MoCl5 adsorbed on a full inhibitor layer of butyl(dimethylamino)dimethylsilane (bound by SiMe2(nBu)(NMe2) → SiC8H20N* + ½ H2; 2.0 per nm²) on bare W(110) (1.48 nm² cell) was studied in rev-vdW-DF2//r2SCAN+rVV10 (remark: not checked against measurements; its electronic state is in doubt; the inhibitors move aside, over an unknown barrier), where its non-dissociative adsorption energy (negative if bound) equals -5.28 eV.